Simulation summary

the (100) AsTe$_{3}$Y$_{4}$ surface (I4/mmm, #139) (9.0 Å slab) was studied in r²SCAN+SOC (remark: doubtful), where its near-Fermi-level density of states (DOS, window half-width ≈ 0.2 eV) equals 0.439 states/eV per atom. the (001) GeTe$_{4}$Y$_{5}$ surface (I4/m, #87) (9.0 Å slab) was studied in PBEsol, where its near-Fermi-level density of states (DOS, window half-width ≈ 0.2 eV) equals 0.442 states/eV per atom. Within r²SCAN, a (100) film of Pt4Ni5 (about 8 Å thick ({110} on the underlying cubic axes), with Fe for the outermost Ni) is found to have a near-Fermi-level density of states (DOS, window half-width ≈ 0.2 eV) of 0.804 states/eV per atom, a spin polarisation near the Fermi level of -55.22 % and a maximum local spin moment of 3.358 Bohr magnetons. Within PBEsol, MgSc2Au4In (R-3m) is found to have a near-Fermi-level density of states (DOS, window half-width ≈ 0.2 eV) of 0.467 states/eV per atom, a G$_{VRH}$ of 34.71 GPa, an E$_{VRH}$ of 94.50 GPa, a second-order elastic constant C$_{11}$ of 177.6 GPa, a second-order elastic constant C$_{12}$ of 91.78 GPa and a second-order elastic constant C$_{13}$ of 74.62 GPa. Within PBEsol, the (010) Nb$_{2}$O$_{8}$TiW surface (Cmmm, #65) (3.4 Å slab) is found to have a near-Fermi-level density of states (DOS, window half-width ≈ 0.2 eV) of 0.722 states/eV per atom. Within PBEsol, the (110) surface of MgNbPt2 (P4/mmm) (8.1 Å film) is found to have a near-Fermi-level density of states (DOS, window half-width ≈ 0.2 eV) of 0.771 states/eV per atom. the (0001) Al$_{3}$Zn$_{4}$ surface (P6$_{3}$/m, #176) (9.2 Å slab) was studied in HLE17, where its near-Fermi-level density of states (DOS, window half-width ≈ 0.2 eV) equals 0.355 states/eV per atom. Within PBEsol, the (110) half-Heusler BiNiZr surface (8.8 Å slab) is found to have a near-Fermi-level density of states (DOS, window half-width ≈ 0.2 eV) of 0.542 states/eV per atom. Within r²SCAN, a (100) film of SrCu2As2 (about 11 Å thick (on the ordered crystal's own axes), with Ag for the outermost Cu) is found to have a near-Fermi-level density of states (DOS, window half-width ≈ 0.2 eV) of 0.314 states/eV per atom. Within r²SCAN+D3(BJ)-ATM, the (11-20) AlC$_{2}$InV$_{4}$ surface (P-6m2, #187) (4.4 Å slab) is found to have a near-Fermi-level density of states (DOS, window half-width ≈ 0.2 eV) of 0.406 states/eV per atom. Within LDA, the (100) surface of Ti4InGa (C2/m) (13.5 Å film) is found to have a near-Fermi-level density of states (DOS, window half-width ≈ 0.2 eV) of 1.423 states/eV per atom. Within r²SCAN+rVV10, the (001) surface of Ni4Al (I4/m) (3.5 Å film) is found to have a near-Fermi-level density of states (DOS, window half-width ≈ 0.2 eV) of 1.405 states/eV per atom. Within r²SCAN, the (10-10) Ga$_{2}$LaPd$_{2}$Sc surface (P-3m1, #164) (3.8 Å slab) (remark: doubtful) is found to have a near-Fermi-level density of states (DOS, window half-width ≈ 0.2 eV) of 1.171 states/eV per atom. V2AlC (R3m) was studied in mBEEF, where its near-Fermi-level density of states (DOS, window half-width ≈ 0.2 eV) equals 0.534 states/eV per atom and its average Fermi velocity equals 3.314 10⁵ m/s. Within EV93, a film with its surfaces parallel to the (110) planes of Co$_{2}$Fe$_{3}$Mn$_{2}$ (~11 Å thick, indexed on the ordered crystal's axes, outermost Co replaced by Ni) is found to have a near-Fermi-level density of states (DOS, window half-width ≈ 0.2 eV) of 1.164 states/eV per atom, a spin polarisation near the Fermi level of 3.89 % and a maximum local spin moment of 2.651 Bohr magnetons. Within HSEsol+SOC, the (100) AuLa$_{2}$Rh$_{2}$ surface (P4/mbm, #127) (7.4 Å slab) is found to have a near-Fermi-level density of states (DOS, window half-width ≈ 0.2 eV) of 0.531 states/eV per atom. Au$_{7}$Cu$_{2}$ (P-62m, #189) was studied in PBEsol, where its near-Fermi-level density of states (DOS, window half-width ≈ 0.2 eV) equals 0.280 states/eV per atom. Within r²SCAN, CoFe$_{4}$Mn (P3m1, #156) is found to have a near-Fermi-level density of states (DOS, window half-width ≈ 0.2 eV) of 1.205 states/eV per atom, a G$_{VRH}$ of 183.4 GPa, an E$_{VRH}$ of 460.7 GPa, a second-order elastic constant C$_{11}$ of 570.3 GPa, a second-order elastic constant C$_{12}$ of 202.7 GPa and a second-order elastic constant C$_{13}$ of 164.2 GPa. CoNi$_{2}$V$_{3}$ (P4/mmm, #123) was studied in HSE06, where its near-Fermi-level density of states (DOS, window half-width ≈ 0.2 eV) equals 0.585 states/eV per atom. Within LDA, the (001) Hf$_{2}$Sb surface (I4/mmm, #139) (14.2 Å slab) is found to have a near-Fermi-level density of states (DOS, window half-width ≈ 0.2 eV) of 1.216 states/eV per atom. Within HSE06, the (110) Ge$_{2}$Pt surface (Fm-3m, #225) (10.6 Å slab) is found to have a near-Fermi-level density of states (DOS, window half-width ≈ 0.2 eV) of 0.282 states/eV per atom. The (010) surface of Hf6CoPd2 (Amm2) (6.9 Å film) was studied in r²SCAN+rVV10, where its near-Fermi-level density of states (DOS, window half-width ≈ 0.2 eV) equals 1.051 states/eV per atom. A (001) film of HfCoAl2 (about 13 Å thick (on the ordered crystal's own axes)) was studied in LDA, where its near-Fermi-level density of states (DOS, window half-width ≈ 0.2 eV) equals 0.479 states/eV per atom. Within PBEsol, MgMn$_{2}$Rh$_{3}$ (P4/mmm, #123) is found to have a near-Fermi-level density of states (DOS, window half-width ≈ 0.2 eV) of 0.812 states/eV per atom, a spin polarisation near the Fermi level of 71.92 %, a G$_{VRH}$ of 74.43 GPa, an E$_{VRH}$ of 195.2 GPa, a second-order elastic constant C$_{11}$ of 249.8 GPa and a second-order elastic constant C$_{12}$ of 141.4 GPa. Within r²SCAN+SOC, the (10-10) Al$_{3}$IrNb$_{2}$ surface (P6$_{3}$/mmc, #194) (13.4 Å slab) is found to have a near-Fermi-level density of states (DOS, window half-width ≈ 0.2 eV) of 0.463 states/eV per atom. Within TM, the (100) BPt surface (I4/mmm, #139) (9.5 Å slab) is found to have a near-Fermi-level density of states (DOS, window half-width ≈ 0.2 eV) of 0.308 states/eV per atom. the (0001) Ir$_{2}$Rh surface (P-3m1, #164) (19.8 Å slab) was studied in vdW-DF, where its near-Fermi-level density of states (DOS, window half-width ≈ 0.2 eV) equals 1.341 states/eV per atom. the (010) CS$_{5}$Y$_{5}$ surface (C2/m, #12) (8.1 Å slab) was studied in r²SCAN, where its near-Fermi-level density of states (DOS, window half-width ≈ 0.2 eV) equals 0.325 states/eV per atom. The (101) surface of Sr4AuGa (P4/mmm) (11.1 Å film) was studied in PBEsol, where its near-Fermi-level density of states (DOS, window half-width ≈ 0.2 eV) equals 1.083 states/eV per atom. In$_{2}$MgSr$_{3}$ (P4/mmm, #123) was studied in HSE06 (remark: doubtful), where its near-Fermi-level density of states (DOS, window half-width ≈ 0.2 eV) equals 0.607 states/eV per atom. Within PBEsol, the (100) surface of Ti2Pd2Ag (P4/mbm) (3.7 Å film) is found to have a near-Fermi-level density of states (DOS, window half-width ≈ 0.2 eV) of 1.481 states/eV per atom. Within PBEsol, the (10-10) Pt$_{2}$Sc$_{3}$Sn$_{3}$ surface (P-62m, #189) (19.3 Å slab) is found to have a near-Fermi-level density of states (DOS, window half-width ≈ 0.2 eV) of 0.496 states/eV per atom.